CaNi2P2 (space group I4/mmm), on the lattice of LaNi2P2 by GGA-PBEsol -> mean NN distance 2.447 Å, average Ca-site bond length (16 nearest neighbors) 3.073 Å
orthorhombic HfRu2IrO8 (space group Pmmm) by MACE-MPA-0 (machine-learned potential) -> heat of formation -1.64 eV atom⁻¹
rock salt titanium nitride (space group Fm-3m), +1% strain along the [110] axis, no transverse cell relaxation by GGA-PBE -> near-Fermi-level density of states (DOS, window half-width ≈ 0.2 eV) 0.435 states/eV per atom, Fermi velocity averaged over the Fermi surface 6.868 10⁵ m/s, strain-induced change in total energy 1.346 meV per atom, uniaxial stress (tension positive) 5.023 GPa
AlPO4 (space group P21), -3% biaxial strain in the (010) plane by GGA-PBE -> maximum first-shell bond length around aluminum 1.758 Å, perpendicular strain ε⊥ along the (010) normal 0.352 %
Ba2FeNbO6 (space group P4/mmm), +0.8% biaxial strain in the (110) plane by GGA-PBEsol -> near-Fermi-level density of states (DOS, window half-width ≈ 0.2 eV) 0.253 states/eV per atom, degree of spin polarisation around EF -45.05 %, largest on-site spin moment 3.361 μB, strain-induced change in total energy 1.177 meV per atom, average of the two in-plane principal stresses (tension taken as positive) 2.030 GPa
cubic Cr4GaS8 (space group F-43m) by GGA-PBE -> heat of formation -0.68 eV atom⁻¹
Al4PAs3 (space group Pc) by r2SCAN+rVV10 -> orientationally averaged effective hole mass (harmonic average) 0.289 m₀
WC-type niobium nitride, strained +3.6% in shear between [1-100] and [11-20] by r²SCAN (remark: without LO-TO splitting) -> maximum zone-center phonon frequency (no LO-TO splitting) 536 cm-1